FePtNi<sub>6</sub> (space group P4/mmm), ε = +3% along [110], all other strain components zero | EAM (force field) | strain energy 8.591 meV/atom | σ<sub>uniaxial</sub> (tensile > 0) 7.684 GPa
ordered PbS<sub>0.5</sub>Se<sub>0.5</sub> (space group P4/mmm), (110) biaxial strain, ε = +1.2% | PBEsol+SOC | strain energy 3.518 meV/atom | mean biaxial stress (tension positive) 1.725 GPa